Calculated properties

trigonal EuCd2Sb2 in P-3m1, trigonal by r2SCAN+rVV10 -> volume-normalised absorption cross-section of a small spherical particle in water over 400–700 nm 6.4 μm²/μm³, volume-normalised absorption cross-section of a small spherical particle in water over 700–1350 nm 2.4 μm²/μm³
tetragonal MgRu4Sn3 in I4/mmm, tetragonal by r2SCAN meta-GGA -> volume-normalised absorption cross-section of a small spherical particle in water over 400–700 nm 15 μm²/μm³, volume-normalised absorption cross-section of a small spherical particle in water over 700–1350 nm 10 μm²/μm³
TaRu2Zn in Fm-3m by r2SCAN meta-GGA -> volume-normalised absorption cross-section of a small spherical particle in water over 400–700 nm 7.0 μm²/μm³, volume-normalised absorption cross-section of a small spherical particle in water over 700–1350 nm 6.4 μm²/μm³
tetragonal LaPd7As2 in I4/mmm, tetragonal by r2SCAN meta-GGA -> volume-normalised absorption cross-section of a small spherical particle in water over 400–700 nm 14 μm²/μm³, volume-normalised absorption cross-section of a small spherical particle in water over 700–1350 nm 7.3 μm²/μm³
tetragonal MgHfAu2 in P4/mmm, tetragonal by r2SCAN meta-GGA -> volume-normalised absorption cross-section of a small spherical particle in water over 400–700 nm 26 μm²/μm³, volume-normalised absorption cross-section of a small spherical particle in water over 700–1350 nm 4.1 μm²/μm³
tetragonal Ca3Zn2 in P4_2/mnm, tetragonal by r2SCAN meta-GGA -> volume-normalised absorption cross-section of a small spherical particle in water over 400–700 nm 43 μm²/μm³, volume-normalised absorption cross-section of a small spherical particle in water over 700–1350 nm 4.2 μm²/μm³
orthorhombic Y3RhPd2In2Sn in Amm2, orthorhombic by r2SCAN meta-GGA -> volume-normalised absorption cross-section of a small spherical particle in water over 400–700 nm 14 μm²/μm³, volume-normalised absorption cross-section of a small spherical particle in water over 700–1350 nm 7.0 μm²/μm³
orthorhombic ErIrGa in Pnma, orthorhombic by r2SCAN meta-GGA -> volume-normalised absorption cross-section of a small spherical particle in water over 400–700 nm 15 μm²/μm³, volume-normalised absorption cross-section of a small spherical particle in water over 700–1350 nm 5.3 μm²/μm³